DFT results

We ran r2SCANh on monoclinic Ga15In16P31Si2 (Pm) and found that its calculated band gap in the presence of spin-orbit coupling is 1.42 eV, its mass density is 4.45 g/cc and its energy above the convex hull of competing phases is 42 meV/atom. When Ge6Si6PoS23 (P1) is calculated with r2SCANh, the calculated band gap in the presence of spin-orbit coupling is 2.32 eV, the mass density is 3.00 g/cc and the energy above the convex hull of competing phases is 35 meV/atom. We ran r2SCANh on triclinic AgB16Bi8O48Sc7 (P-1) and found that its calculated band gap in the presence of spin-orbit coupling is 1.60 eV and its mass density is 5.54 g/cc. We ran r2SCANh on rhombohedral BaK7O24PdTa7 (R3m) and found that its calculated band gap in the presence of spin-orbit coupling is 2.05 eV, its mass density is 7.12 g/cc and its energy above the convex hull of competing phases is 18 meV/atom. When monoclinic P24PbSi6Sn5Zn12 (C2) is calculated with r2SCANh, the calculated band gap in the presence of spin-orbit coupling is 1.71 eV, the mass density is 4.16 g/cc and the energy above the convex hull of competing phases is 23 meV/atom. When triclinic Ca16Hf15O48Te (P1) is calculated with HSE, the calculated band gap in the presence of spin-orbit coupling is 5.17 eV. We ran HSE on PdZn15P32 (P1) and found that its calculated band gap in the presence of spin-orbit coupling is 0.54 eV. We ran HSE on monoclinic In32S31Se15Tl2 (Pm) and found that its calculated band gap in the presence of spin-orbit coupling is 1.10 eV, its mass density is 4.14 g/cc and its energy above the convex hull of competing phases is 57 meV/atom. When rhombohedral Al14As27Ga13Ge2 (R3) is calculated with r2SCANh, the calculated band gap in the presence of spin-orbit coupling is 1.24 eV, the mass density is 4.50 g/cc and the energy above the convex hull of competing phases is 27 meV/atom. We ran HSE on triclinic Hf7O16Pb (P1) and found that its calculated band gap in the presence of spin-orbit coupling is 3.85 eV. When monoclinic B2Ba2CaN4 (C2/m) is calculated with HSE, the calculated band gap in the presence of spin-orbit coupling is 3.20 eV. When triclinic Nb7O40ReRhTa7 (P1) is calculated with r2SCANh, the calculated band gap in the presence of spin-orbit coupling is 2.22 eV, the mass density is 4.81 g/cc and the energy above the convex hull of competing phases is 97 meV/atom. We ran r2SCANh on tetragonal Be3Cd16S20Sn (I-4) and found that its calculated band gap in the presence of spin-orbit coupling is 1.29 eV, its mass density is 4.56 g/cc and its energy above the convex hull of competing phases is 59 meV/atom. We ran HSEsol on monoclinic Al6Ba16CuNbS40Sb8 (Cm) and found that its calculated band gap in the presence of spin-orbit coupling is 2.33 eV, its mass density is 4.21 g/cc and its energy above the convex hull of competing phases is 12 meV/atom. When rhombohedral Mg24Se13Te13Tl2 (R3) is calculated with HSEsol, the calculated band gap in the presence of spin-orbit coupling is 1.43 eV, the mass density is 3.94 g/cc and the energy above the convex hull of competing phases is 68 meV/atom. When triclinic Cl38FHK8PbSn7Sr8 (P1) is calculated with r²SCAN, the calculated band gap in the presence of spin-orbit coupling is 3.07 eV. When cubic Al16O32PbZn7 (P-43m) is calculated with HSE, the calculated band gap in the presence of spin-orbit coupling is 3.62 eV. We ran HSE on monoclinic Cu6Ga4LaO24Rh4Y (P2/m) and found that its calculated band gap in the presence of spin-orbit coupling is 1.09 eV. When tetragonal ClPSSeZn4 (I-4) is calculated with HSE, the calculated band gap in the presence of spin-orbit coupling is 2.62 eV and the energy above the convex hull of competing phases is 19 meV/atom. We ran r2SCANh on Lu3AuTa12O36 (Pm) and found that its calculated band gap in the presence of spin-orbit coupling is 2.87 eV, its mass density is 9.02 g/cc and its energy above the convex hull of competing phases is 44 meV/atom. When Gd12Al12O35 (Pm) is calculated with HSE, the calculated band gap in the presence of spin-orbit coupling is 3.12 eV. When triclinic Ag32N16O15S8Te (P1) is calculated with r2SCANh, the calculated band gap in the presence of spin-orbit coupling is 1.57 eV, the mass density is 6.47 g/cc and the energy above the convex hull of competing phases is 427 meV/atom. We ran r2SCANh on tetragonal Ga14GeN16Zn (P-42m) and found that its calculated band gap in the presence of spin-orbit coupling is 2.87 eV, its mass density is 6.16 g/cc and its energy above the convex hull of competing phases is 11 meV/atom. We ran HSE on tetragonal As21Cs8Mg32Sb3 (P4/mmm) and found that its calculated band gap in the presence of spin-orbit coupling is 1.52 eV. We ran HSE on Mg12AsTe10Br (P-42m) and found that its calculated band gap in the presence of spin-orbit coupling is 2.76 eV. When MgIn2Ti(BO3)4 (R-3) is calculated with HSE, the calculated band gap in the presence of spin-orbit coupling is 3.45 eV, the mass density is 4.54 g/cc and the energy above the convex hull of competing phases is 59 meV/atom. When trigonal CuGaMg30O72V16 (P3) is calculated with HSE, the calculated band gap in the presence of spin-orbit coupling is 2.04 eV. We ran r2SCANh on cubic AgBa23O48TcW7 (F-43m) and found that its calculated band gap in the presence of spin-orbit coupling is 1.62 eV, its mass density is 6.59 g/cc and its energy above the convex hull of competing phases is 99 meV/atom. We ran HSE on In8Ga24O47Te (P1) and found that its calculated band gap in the presence of spin-orbit coupling is 2.11 eV, its mass density is 6.14 g/cc and its energy above the convex hull of competing phases is 58 meV/atom. When rhombohedral Ag4LuS8Sc3 (R3m) is calculated with HSE, the calculated band gap in the presence of spin-orbit coupling is 2.24 eV. We ran HSE06+D3 on PbMg7Ga8Se12S8 (P3m1) and found that its calculated band gap in the presence of spin-orbit coupling is 0.78 eV, its mass density is 4.54 g/cc and its energy above the convex hull of competing phases is 42 meV/atom. When tetragonal CdMg14O16Zn (P4/mmm) is calculated with HSE, the calculated band gap in the presence of spin-orbit coupling is 4.55 eV.